DFT (r2SCAN) run on ordered Ga0.2Al0.8Sb (space group No. 44), (110) surface finished: surface energy = 0.76 J/m²
DFT (r2SCAN) run on Gd3InTa12O36 (space group No. 8), (010) surface finished: surface energy = 1.10 J/m²
DFT (r2SCAN) run on Bi16HfO19(SO3)7 (space group No. 1), (1-10) surface (remark: perhaps lowered by a distortion) finished: surface energy = 0.51 J/m²
DFT (r2SCAN) run on Y2TlPb3 (space group No. 38), (115) surface finished: surface energy = 0.72 J/m²
r2SCAN+rVV10 run on TaV3C2 (space group No. 74), (101) surface finished: surface energy = 3.24 J/m²
DFT (r2SCAN) run on TiSnO4 (space group Cmmm), (130) surface finished: surface energy = 1.31 J/m²
DFT (r2SCAN) run on GdHgCd2 (space group No. 63), (041) surface finished: surface energy = 0.84 J/m²
r2SCAN+rVV10 run on zinc aluminum telluride (space group No. 121), (001) surface (remark: may be polar) finished: surface energy = 0.68 J/m²
DFT (r2SCAN) run on InHf3N2 (space group No. 194), (10-12) surface finished: surface energy = 1.72 J/m²
r2SCAN+rVV10 run on A15 trimolybdenum silicide (space group No. 223), (111) surface finished: surface energy = 3.39 J/m²
r2SCAN+rVV10 run on Rb2MgBr4 (space group No. 139), (211) surface finished: surface energy = 0.27 J/m²
DFT (r2SCAN) run on lead zinc niobate (space group No. 8), (11-1) surface finished: surface energy = 0.74 J/m²
r2SCAN+rVV10 run on perovskite CaNbO3, (210) surface finished: surface energy = 1.63 J/m²
r2SCAN+rVV10 run on HgGa4As4S (space group No. 160), (11-23) surface finished: surface energy = 0.82 J/m²
DFT (r2SCAN) run on ThMn2Si2 (space group I4/mmm), (105) surface finished: surface energy = 1.73 J/m²
DFT (r2SCAN) run on Sc6Pt5Ag (space group Immm), (112) surface finished: surface energy = 1.37 J/m²